First-principles data

Formula  Symmetry  System  Theory  Remark  Extraordinary minus ordinary refractive index  experiment
sodium iodate  R3m, no. 160  -  DFT-PBEsol  doubtful: two programs disagree under PBEsol  -0.120  -
B1 lead telluride  -  -  N12  -  0.000  -
Cu4ZrS4  I-42m, no. 121  -  DFT-PBEsol  doubtful  -0.039  -
Ga4AlN5  R3m, no. 160  -  DFT-PBEsol  -  -0.006  -
zinc-blende ZnSe  -  under 0.5 GPa  DFT (LDA)  -  0.000  -
B3 zinc oxide  -  -  DFT (LDA)  -  0.000  ZnO (zincite, P63mc): size of the birefringence 0.016 (at 589 nm, natural crystal, 99.63% ZnO)
BaHgO2  P63/mmc  -  DFT-PBEsol  doubtful: two programs disagree under PBEsol  0.284  -
Ga2Ge2O7  Fd-3m, no. 227  -  DFT-PBEsol  -  0.000  -
BeSe2  Pa-3, no. 205  -  DFT (LDA)  -  0.000  -
Ca4H3F5  P-43m  -  DFT-PBEsol  -  0.000  -
Ca2InO3Cl  P4/nmm  -  DFT-PBEsol  doubtful  0.016  -
CaZn3O4  Pm-3m, no. 221  -  DFT-PBEsol  -  0.000  -
Cs2Ca2SbAs  P4mm  -  DFT-PBEsol  doubtful  -0.071  -
Sr3HgF8  Pm-3m, no. 221  -  DFT-PBEsol  -  0.000  -
AgLi2AsS4  I-42m, no. 121  -  DFT (r2SCAN)  -  -0.163  -
Ti4PdPt3Ge4  P-43m  -  DFT (r2SCAN)  -  0.000  -
CaAlAsO  P63mc, no. 186  -  DFT (r2SCAN)  doubtful: two programs disagree under PBEsol  -0.378  -
Be3HgTe4  P-43m  -  DFT (LDA)  -  0.000  -
YScV2O8  I-4m2, no. 119  -  DFT-PBEsol  -  0.222  -
Sr2H3F  Pn-3m  -  DFT-PBEsol  -  0.000  -
NaGaGeO4  I-4, no. 82  -  DFT-PBEsol  -  0.019  -
Ca3Ga2O6  I4/mmm  at 9 GPa  DFT-PBEsol  doubtful: two programs disagree under PBEsol  -0.037  -
MgCdO2  R-3m, no. 166  -  DFT (r2SCAN)  doubtful: two programs disagree under PBEsol  0.035  -
SrNbNO2  P4mm, no. 99  -  DFT (r2SCAN)  doubtful: two programs disagree under PBEsol  0.070  -
Sc2YAlN4  P3m1, no. 156  -  DFT-PBEsol  doubtful: two programs disagree under PBEsol  0.060  -
BeZnS2  P3m1, no. 156  -  DFT-PBEsol  doubtful: two programs disagree under PBEsol  0.065  -
Ca2SiGeO6  Fm-3m, no. 225  lattice fixed to that of Sr2SiGeO6  DFT (LDA)  -  0.000  -
zinc-blende CdS  F-43m  -  PBEsol+D4  -  0.000  CdS (P63mc): size of the birefringence 0.023 (cadmium yellow pigment)
Mg3Al2O6  R3m, no. 160  -  DFT-PBEsol  -  -0.022  -
K2AgRhF6  Fm-3m, no. 225  -  DFT (LDA)  -  0.000  -
SnSi3S8  P-4, no. 81  -  DFT-PBEsol  -  0.070  -
Rb2SeI6  Fm-3m  -  DFT-PBEsol  -  0.000  -